First-principles data

crystal  space group  theory  remark  speed of sound (shear waves, polycrystal) [km s⁻¹]  elastic-constant Debye temperature TD [K]
MgSeO  P2_13, #198  r2SCAN  -  3.317  446.5
SnSi5C2  Amm2  GFN1-xTB (tight binding)  doubtful: it relaxed to a cell whose proportions differ from the given one's by over 8%  4.117  544.0